DFT results

When amorphous Zr56Ti44 oxide is calculated with r2SCAN+rVV10 (remark: a learned potential made the glass; this method failed its lab check; its conductivities tend to be low), the Allen-Feldman thermal conductivity (600 K) is 1.29 W/(m K). When melt-quenched amorphous aluminum boron lithium silicon oxide (B/(Al+B+Li+Si) = 0.1, Li/(Al+B+Li+Si) = 0.07, Si/(Al+B+Li+Si) = 0.05) is calculated with r2SCAN+rVV10 (remark: a learned potential made the glass; this method failed its lab check; its conductivities tend to be low), the Allen-Feldman thermal conductivity (600 K) is 1.63 W/(m K). We ran r2SCAN+rVV10 on melt-quenched amorphous HfSiBaTiOx (Hf:Si:Ba:Ti = 50:24:15:11) (remark: a learned potential made the glass; this method failed its lab check; its conductivities tend to be low) and found that its Allen-Feldman thermal conductivity (600 K) is 0.712 W/(m K). When melt-quenched amorphous Hf-Al-O-N (cation ratio Hf:Al = 55:45, N/(N+O) = 0.5) is calculated with r2SCAN+rVV10 (remark: a learned potential made the glass; this method failed its lab check; its conductivities tend to be low), the Allen-Feldman thermal conductivity (600 K) is 0.974 W/(m K). When amorphous Hf58Si27Al15 oxide is calculated with r2SCAN+rVV10 (remark: a learned potential made the glass; this method failed its lab check; its conductivities tend to be low), the Allen-Feldman thermal conductivity (100 K) is 0.333 W/(m K), the Allen-Feldman thermal conductivity (150 K) is 0.463 W/(m K), the Allen-Feldman thermal conductivity (200 K) is 0.564 W/(m K), the Allen-Feldman thermal conductivity (250 K) is 0.640 W/(m K), the Allen-Feldman thermal conductivity (400 K) is 0.769 W/(m K) and the Allen-Feldman thermal conductivity (500 K) is 0.812 W/(m K). We ran r2SCAN+rVV10 on melt-quenched amorphous HfTiTaZrOx (Hf:Ti:Ta:Zr = 53:19:18:10) (remark: a learned potential made the glass; this method failed its lab check; its conductivities tend to be low) and found that its Allen-Feldman thermal conductivity (600 K) is 0.990 W/(m K). We ran r2SCAN+rVV10 on amorphous Ge50Se38Te12 (remark: a learned potential made the glass; this method failed its lab check; its conductivities tend to be low) and found that its Allen-Feldman thermal conductivity (100 K) is 0.177 W/(m K), its Allen-Feldman thermal conductivity (150 K) is 0.189 W/(m K), its Allen-Feldman thermal conductivity (200 K) is 0.194 W/(m K), its Allen-Feldman thermal conductivity (250 K) is 0.196 W/(m K), its Allen-Feldman thermal conductivity (400 K) is 0.199 W/(m K) and its Allen-Feldman thermal conductivity (500 K) is 0.200 W/(m K). When melt-quenched amorphous Ga–Ge–Te–Se (17 at.% Ga, 45 at.% Ge, 12 at.% Te and 26 at.% Se) is calculated with r2SCAN+rVV10 (remark: a learned potential made the glass; this method failed its lab check; its conductivities tend to be low), the Allen-Feldman thermal conductivity (100 K) is 0.201 W/(m K), the Allen-Feldman thermal conductivity (150 K) is 0.219 W/(m K), the Allen-Feldman thermal conductivity (200 K) is 0.226 W/(m K), the Allen-Feldman thermal conductivity (250 K) is 0.230 W/(m K), the Allen-Feldman thermal conductivity (400 K) is 0.234 W/(m K) and the Allen-Feldman thermal conductivity (500 K) is 0.235 W/(m K). When amorphous Hf62Ta38 oxide is calculated with r2SCAN+rVV10 (remark: a learned potential made the glass; this method failed its lab check; its conductivities tend to be low), the Allen-Feldman thermal conductivity (600 K) is 0.962 W/(m K). When melt-quenched amorphous Sb–Te–Se (36 at.% Sb, 39 at.% Te and 25 at.% Se) is calculated with r2SCAN+rVV10 (remark: a learned potential made the glass; this method failed its lab check; its conductivities tend to be low), the Allen-Feldman thermal conductivity (600 K) is 0.167 W/(m K). When amorphous Hf62La30Ta8 oxide is calculated with r2SCAN+rVV10 (remark: a learned potential made the glass; this method failed its lab check; its conductivities tend to be low), the Allen-Feldman thermal conductivity (600 K) is 0.884 W/(m K). When melt-quenched amorphous GeS (atomic ratio Ge:S = 33.3:66.7) is calculated with r2SCAN+rVV10 (remark: a learned potential made the glass; this method failed its lab check; its conductivities tend to be low), the Allen-Feldman thermal conductivity (600 K) is 0.235 W/(m K). When melt-quenched amorphous LaSiTiOx (La:Si:Ti = 46:35:19) is calculated with r2SCAN+rVV10 (remark: a learned potential made the glass; this method failed its lab check; its conductivities tend to be low), the Allen-Feldman thermal conductivity (100 K) is 0.370 W/(m K), the Allen-Feldman thermal conductivity (150 K) is 0.488 W/(m K), the Allen-Feldman thermal conductivity (200 K) is 0.569 W/(m K), the Allen-Feldman thermal conductivity (250 K) is 0.626 W/(m K), the Allen-Feldman thermal conductivity (400 K) is 0.721 W/(m K) and the Allen-Feldman thermal conductivity (500 K) is 0.752 W/(m K). We ran r2SCAN+rVV10 on melt-quenched amorphous HfLaZrOx (Hf:La:Zr = 53:38:9) (remark: a learned potential made the glass; this method failed its lab check; its conductivities tend to be low) and found that its Allen-Feldman thermal conductivity (100 K) is 0.413 W/(m K), its Allen-Feldman thermal conductivity (150 K) is 0.557 W/(m K), its Allen-Feldman thermal conductivity (200 K) is 0.661 W/(m K), its Allen-Feldman thermal conductivity (250 K) is 0.733 W/(m K), its Allen-Feldman thermal conductivity (400 K) is 0.844 W/(m K) and its Allen-Feldman thermal conductivity (500 K) is 0.877 W/(m K). When melt-quenched amorphous SiLaTiAlOx (Si:La:Ti:Al = 50:21:19:10) is calculated with r2SCAN+rVV10 (remark: a learned potential made the glass; this method failed its lab check; its conductivities tend to be low), the Allen-Feldman thermal conductivity (100 K) is 0.381 W/(m K), the Allen-Feldman thermal conductivity (150 K) is 0.522 W/(m K), the Allen-Feldman thermal conductivity (200 K) is 0.622 W/(m K), the Allen-Feldman thermal conductivity (250 K) is 0.693 W/(m K), the Allen-Feldman thermal conductivity (400 K) is 0.819 W/(m K) and the Allen-Feldman thermal conductivity (500 K) is 0.863 W/(m K). When amorphous Si89Al11 oxide is calculated with r2SCAN+rVV10 (remark: a learned potential made the glass; this method failed its lab check; its conductivities tend to be low), the Allen-Feldman thermal conductivity (600 K) is 1.15 W/(m K). We ran r2SCAN+rVV10 on melt-quenched amorphous LaScTiZrOx (La:Sc:Ti:Zr = 37:24:23:16) (remark: a learned potential made the glass; this method failed its lab check; its conductivities tend to be low) and found that its Allen-Feldman thermal conductivity (100 K) is 0.410 W/(m K), its Allen-Feldman thermal conductivity (150 K) is 0.584 W/(m K), its Allen-Feldman thermal conductivity (200 K) is 0.710 W/(m K), its Allen-Feldman thermal conductivity (250 K) is 0.798 W/(m K), its Allen-Feldman thermal conductivity (400 K) is 0.933 W/(m K) and its Allen-Feldman thermal conductivity (500 K) is 0.974 W/(m K). When amorphous Hf57Ta29Zr14 oxide is calculated with r2SCAN+rVV10 (remark: a learned potential made the glass; this method failed its lab check; its conductivities tend to be low), the Allen-Feldman thermal conductivity (100 K) is 0.378 W/(m K), the Allen-Feldman thermal conductivity (150 K) is 0.521 W/(m K), the Allen-Feldman thermal conductivity (200 K) is 0.632 W/(m K), the Allen-Feldman thermal conductivity (250 K) is 0.715 W/(m K), the Allen-Feldman thermal conductivity (400 K) is 0.854 W/(m K) and the Allen-Feldman thermal conductivity (500 K) is 0.898 W/(m K). We ran r2SCAN+rVV10 on melt-quenched amorphous AlSiOx (Al:Si = 64:36) (remark: a learned potential made the glass; this method failed its lab check; its conductivities tend to be low) and found that its Allen-Feldman thermal conductivity (600 K) is 1.41 W/(m K). We ran r2SCAN+rVV10 on amorphous Si10Te90 (remark: a learned potential made the glass; this method failed its lab check; its conductivities tend to be low) and found that its Allen-Feldman thermal conductivity (600 K) is 0.126 W/(m K). We ran r2SCAN+rVV10 on amorphous Si84Mg16 oxynitride with 49% N (remark: a learned potential made the glass; this method failed its lab check; its conductivities tend to be low) and found that its Allen-Feldman thermal conductivity (100 K) is 0.476 W/(m K), its Allen-Feldman thermal conductivity (150 K) is 0.734 W/(m K), its Allen-Feldman thermal conductivity (200 K) is 0.926 W/(m K), its Allen-Feldman thermal conductivity (250 K) is 1.07 W/(m K), its Allen-Feldman thermal conductivity (400 K) is 1.32 W/(m K) and its Allen-Feldman thermal conductivity (500 K) is 1.41 W/(m K). When melt-quenched amorphous (Zr0.92Hf0.08)O2 is calculated with r2SCAN+rVV10 (remark: a learned potential made the glass; this method failed its lab check; its conductivities tend to be low), the Allen-Feldman thermal conductivity (100 K) is 0.491 W/(m K), the Allen-Feldman thermal conductivity (150 K) is 0.709 W/(m K), the Allen-Feldman thermal conductivity (200 K) is 0.863 W/(m K), the Allen-Feldman thermal conductivity (250 K) is 0.970 W/(m K), the Allen-Feldman thermal conductivity (400 K) is 1.13 W/(m K) and the Allen-Feldman thermal conductivity (500 K) is 1.18 W/(m K). When melt-quenched amorphous SiLaAlOx (Si:La:Al = 69:21:10) is calculated with r2SCAN+rVV10 (remark: a learned potential made the glass; this method failed its lab check; its conductivities tend to be low), the Allen-Feldman thermal conductivity (600 K) is 0.881 W/(m K). When melt-quenched amorphous AlSiCaOx (Al:Si:Ca = 57:36:7) is calculated with r2SCAN+rVV10 (remark: a learned potential made the glass; this method failed its lab check; its conductivities tend to be low), the Allen-Feldman thermal conductivity (600 K) is 1.27 W/(m K).